Computed values

With r2SCAN-D4//ωB97X-D3(BJ), we obtain for gaseous MoClBr3 (name: tribromochloromolybdenum) (remark: the singlet is spin-contaminated, so the true gap is probably about twice this) an electronic energy of the singlet relative to the triplet of 0.40 eV.
Calculations on gaseous NHF⁻ (triplet, in loosely held pieces, anion of: fluorohydridonitrogen) with r2SCAN-D4//ωB97X-D3(BJ) yield an electronic energy of the singlet relative to the triplet of 0.42 eV.
Calculations on gaseous SiCl(NH3)⁻ (triplet, in loosely held pieces, anion of: amminechlorosilicon) with PBE0-D3(BJ)//ωB97X-D3(BJ) (remark: the singlet is spin-contaminated, so the true gap is probably about twice this) yield an electronic energy of the singlet relative to the triplet of 0.21 eV.
Calculations on gaseous MoMe(CO)2⁺ (triplet, cation of: dicarbonyl(methyl)molybdenum) with ωB97M-V//ωB97X-D3(BJ) (remark: the singlet is spin-contaminated, so the true gap is probably about twice this) yield an electronic energy of the singlet relative to the triplet of 0.30 eV.
With ωB97M-V//ωB97X-D3(BJ), we obtain for gaseous Ir(cod)⁻ (triplet, anion of: (1,5-cyclooctadiene)iridium) an electronic energy of the singlet relative to the triplet of 0.20 eV.
Calculations on gaseous Rh(NH3)⁺ (triplet, cation of: amminerhodium) with r2SCAN-D4//ωB97X-D3(BJ) (remark: the singlet is spin-contaminated, so the true gap is probably about twice this) yield an electronic energy of the singlet relative to the triplet of 0.39 eV.
Calculations on gaseous TiCpH2⁻ (triplet, anion of: (cyclopentadienyl)dihydridotitanium) with B2GP-PLYP-D3(BJ)//ωB97X-D3(BJ) (remark: the singlet is spin-contaminated, so the true gap is probably about twice this) yield an electronic energy of the singlet relative to the triplet of 0.29 eV.
With r2SCAN-D4//ωB97X-D3(BJ), we obtain for gaseous RuMe⁻ (triplet, anion of: methylruthenium) (remark: the singlet is spin-contaminated, so the true gap is probably about twice this) an electronic energy of the singlet relative to the triplet of 0.56 eV.
Calculations on gaseous PtF3⁺ (triplet, cation of: platinum trifluoride) with PBE0-D3(BJ)//ωB97X-D3(BJ) (remark: a ground state's spin is unsure) yield an electronic energy of the singlet relative to the triplet of 0.09 eV.
With r2SCAN-D4//ωB97X-D3(BJ), we obtain for gaseous TaF(OH)⁺ (triplet, cation of: fluoro(hydroxo)tantalum) (remark: the singlet is spin-contaminated, so the true gap is probably about twice this) an electronic energy of the singlet relative to the triplet of 0.13 eV.
With ωB97M-V//ωB97X-D3(BJ), we obtain for gaseous Ni(NH2)⁺ (triplet, cation of: amidonickel) (remark: the singlet is spin-contaminated, so the true gap is probably about twice this) an electronic energy of the singlet relative to the triplet of 0.24 eV.
Calculations on gaseous RhFCl2 (name: dichlorofluororhodium) with ωB97M-V//ωB97X-D3(BJ) yield an electronic energy of the singlet relative to the triplet of 0.17 eV and an electronic energy of the quintet relative to the triplet of 0.53 eV.
With ωB97M-V//ωB97X-D3(BJ), we obtain for gaseous NiCl2(NCMe) (name: (acetonitrile)dichloronickel) (remark: the singlet is spin-contaminated, so the true gap is probably about twice this) an electronic energy of the singlet relative to the triplet of 0.56 eV.
Calculations on gaseous Ru(OAc)2 (name: bis(acetato)ruthenium) with PBE0-D3(BJ)//ωB97X-D3(BJ) (remark: the singlet is spin-contaminated, so the true gap is probably about twice this) yield an electronic energy of the singlet relative to the triplet of 0.37 eV.
With r2SCAN-D4//ωB97X-D3(BJ), we obtain for gaseous ZrF(NMe2) (name: (dimethylamido)fluorozirconium) (remark: the singlet is spin-contaminated, so the true gap may differ much; a ground state's spin is unsure) an electronic energy of the singlet relative to the triplet of 0.09 eV.
With ωB97M-V//ωB97X-D3(BJ), we obtain for gaseous NbCl4⁻ (triplet, anion of: niobium tetrachloride) (remark: the singlet is spin-contaminated, so the true gap is probably about twice this) an electronic energy of the singlet relative to the triplet of 0.32 eV.
Calculations on gaseous RhO⁺ (triplet, cation of: rhodium monoxide) with B2GP-PLYP-D3(BJ)//ωB97X-D3(BJ) (remark: the singlet is spin-contaminated, so the true gap is probably about twice this) yield an electronic energy of the singlet relative to the triplet of 0.35 eV.
With B2GP-PLYP-D3(BJ)//ωB97X-D3(BJ), we obtain for gaseous Fe(C2H4)(CO)3 (name: tricarbonyl(ethylene)iron) (remark: a ground state's spin is unsure; spin-contaminated) an electronic energy of the singlet relative to the triplet of -1.22 eV.
Calculations on gaseous IrCl (name: iridium monochloride) with ωB97M-V//ωB97X-D3(BJ) (remark: the singlet is spin-contaminated, so the true gap is probably about twice this) yield an electronic energy of the singlet relative to the triplet of 0.36 eV.
Calculations on gaseous SiF⁻ (triplet, anion of: fluorosilylidyne radical) with PBE0-D3(BJ)//ωB97X-D3(BJ) (remark: the singlet is spin-contaminated, so the true gap is probably about twice this) yield an electronic energy of the singlet relative to the triplet of 0.20 eV.
With B2GP-PLYP-D3(BJ)//ωB97X-D3(BJ), we obtain for gaseous RuH2Cl⁻ (triplet, anion of: chlorodihydridoruthenium) (remark: the singlet is spin-contaminated, so the true gap is probably about twice this) an electronic energy of the singlet relative to the triplet of 0.43 eV.
With r2SCAN-D4//ωB97X-D3(BJ), we obtain for gaseous WF2(NH2)⁻ (triplet, anion of: amidodifluorotungsten) (remark: the singlet is spin-contaminated, so the true gap may differ much) an electronic energy of the singlet relative to the triplet of 0.20 eV.
Calculations on gaseous NiH⁻ (triplet, anion of: nickel monohydride) with B2GP-PLYP-D3(BJ)//ωB97X-D3(BJ) (remark: the singlet is spin-contaminated, so the true gap is probably about twice this; a ground state's spin is unsure) yield an electronic energy of the singlet relative to the triplet of -0.58 eV.
With ωB97M-V//ωB97X-D3(BJ), we obtain for gaseous RhOI (name: iodooxorhodium) (remark: the singlet is spin-contaminated, so the true gap is probably about twice this) an electronic energy of the singlet relative to the triplet of 0.29 eV.
With B2GP-PLYP-D3(BJ)//ωB97X-D3(BJ), we obtain for gaseous IrOI2⁻ (triplet, anion of: diiodooxoiridium) (remark: the singlet is spin-contaminated, so the true gap is probably about twice this) an electronic energy of the singlet relative to the triplet of 0.23 eV.
Calculations on gaseous IrF3(OH)⁻ (triplet, anion of: trifluoro(hydroxo)iridium) with B2GP-PLYP-D3(BJ)//ωB97X-D3(BJ) (remark: the singlet is spin-contaminated, so the true gap is probably about twice this) yield an electronic energy of the singlet relative to the triplet of 0.37 eV.
With PBE0-D3(BJ)//ωB97X-D3(BJ), we obtain for gaseous MoCl4(PMe3)2 (name: tetrachlorobis(trimethylphosphine)molybdenum) (remark: the singlet is spin-contaminated, so the true gap is probably about twice this) an electronic energy of the singlet relative to the triplet of 0.41 eV.
With r2SCAN-D4//ωB97X-D3(BJ), we obtain for gaseous V(O)Me (name: methyloxovanadium) (remark: the singlet is spin-contaminated, so the true gap is probably about twice this) an electronic energy of the singlet relative to the triplet of 0.29 eV.
With r2SCAN-D4//ωB97X-D3(BJ), we obtain for gaseous CuF(NH2)⁺ (triplet, cation of: amidofluorocopper) (remark: the singlet is spin-contaminated, so the true gap is probably about twice this; a ground state's spin is unsure) an electronic energy of the singlet relative to the triplet of 0.03 eV.
With r2SCAN-D4//ωB97X-D3(BJ), we obtain for gaseous Ge(OMe)⁻ (triplet, anion of: methoxogermanium) (remark: the singlet is spin-contaminated, so the true gap is probably about twice this) an electronic energy of the singlet relative to the triplet of 0.18 eV.
With PBE0-D3(BJ)//ωB97X-D3(BJ), we obtain for gaseous Mo(OH)3⁻ (triplet, anion of: trihydroxomolybdenum) (remark: the singlet is spin-contaminated, so the true gap is probably about twice this) an electronic energy of the singlet relative to the triplet of 0.49 eV.
Calculations on gaseous RhMeCl⁻ (triplet, anion of: chloro(methyl)rhodium) with ωB97M-V//ωB97X-D3(BJ) (remark: the singlet is spin-contaminated, so the true gap is probably about twice this) yield an electronic energy of the singlet relative to the triplet of 0.29 eV.